When CuMnVO4 (space group Cmcm) is calculated with r2SCAN+U, the theoretical smallest direct band-gap energy Eg,dir is 1.36 eV.
When bismuth sulfide (space group No. 166) is calculated with HSE06+D3, the theoretical smallest direct band-gap energy Eg,dir is 1.11 eV, the volumetric mass density is 6.90 g/cm^3 and the formation energy with respect to competing phases is 49 meV per atom. In experiments on Bi2S3 (Pnma), the smallest direct gap is 1.7 eV (electrodeposited film). In experiments on Bi2S3 (bismuthinite, Pnma), the density is 6.78 g/cm³.
When (CH8N5)(C4N5) (space group P21) is calculated with DFT-PBEsol, the theoretical smallest direct band-gap energy Eg,dir is 2.93 eV.
We ran DFT-HSE06 on AgCuZnSnTe₄ (space group No. 82) and found that its theoretical smallest direct band-gap energy Eg,dir is 0.44 eV.
When Li₃CuV₄O₁₂ (space group No. 5) is calculated with DFT-HSE06, the theoretical smallest direct band-gap energy Eg,dir is 1.88 eV.
When aluminum monoselenide (space group No. 160) is calculated with DFT-HSE06, the theoretical smallest direct band-gap energy Eg,dir is 2.98 eV.
We ran r2SCAN+rVV10 on ZnGeAsP (space group I212121) and found that its theoretical smallest direct band-gap energy Eg,dir is 1.27 eV.
When Sr5Nb3O13 (space group P63/m) is calculated with DFT-HSE06, the theoretical smallest direct band-gap energy Eg,dir is 3.59 eV.
We ran DFT-HSE06 on SrGeTeO₆ (space group No. 149) and found that its theoretical smallest direct band-gap energy Eg,dir is 5.32 eV and its theoretical Eg (with SOC) is 5.14 eV.
We ran DFT-HSE06 on ordered Mg₀.₂Zn₀.₈Te (space group No. 156) and found that its theoretical smallest direct band-gap energy Eg,dir is 2.23 eV.
When Ag₂S₃ (space group No. 43) is calculated with DFT-HSE06, the theoretical smallest direct band-gap energy Eg,dir is 1.76 eV.
We ran DFT-HSE06 on Cu₂HgSiTe₂Se₂ (space group No. 5) and found that its theoretical smallest direct band-gap energy Eg,dir is 0.84 eV and its theoretical Eg (with SOC) is 0.73 eV.
When RhPSe (space group No. 198) is calculated with DFT-HSE06, the theoretical smallest direct band-gap energy Eg,dir is 2.13 eV.
When PdMoO₄ (space group No. 2) is calculated with r2SCAN+U, the theoretical smallest direct band-gap energy Eg,dir is 0.62 eV.
We ran DFT-HSE06 on ordered Ga₀.₅Al₀.₅N (space group No. 33) and found that its theoretical smallest direct band-gap energy Eg,dir is 4.40 eV.
We ran DFT-HSE06 on Cu₄ZrTe₄ (space group No. 215) and found that its theoretical smallest direct band-gap energy Eg,dir is 2.27 eV.